DFT results

SrCu2O3 (Cmmm), gap: own, wavelength: 589, thickness: 500 by r2SCAN with independent particles and r2SCAN's gap => spread of the onset of absorption between polarisations 1.19 eV, absorption coefficient at 589 nm 27.52 per μm, limiting solar efficiency of a film 500 nm thick 23.3 %, electronic permittivity by independent particles 8.83
Fe2CaSrO4 (I-42m), gap: own, wavelength: 589, thickness: 500 by r2SCAN+U+rVV10 with independent particles and r2SCAN+U+rVV10's gap => spread of the onset of absorption between polarisations 0.86 eV, absorption coefficient at 589 nm 2.99 per μm, limiting solar efficiency of a film 500 nm thick 18.3 %, electronic permittivity by independent particles 4.90
AlBaH5 (Pna21), gap: G0W0, wavelength: 589, thickness: 500 by r2SCAN with independent particles and G0W0's gap => spread of the onset of absorption between polarisations 0.32 eV, absorption coefficient at 589 nm 0.00 per μm, electronic permittivity by independent particles 3.75, Abbe number 28.9
ZnS2O7 (P21), gap: HSE06, wavelength: 589, thickness: 500 by r2SCAN with independent particles and HSE06's gap => spread of the onset of absorption between polarisations 0.41 eV, absorption coefficient at 589 nm 0.00 per μm, limiting solar efficiency of a film 500 nm thick 0.0 %, electronic permittivity by independent particles 2.54, Abbe number 75.2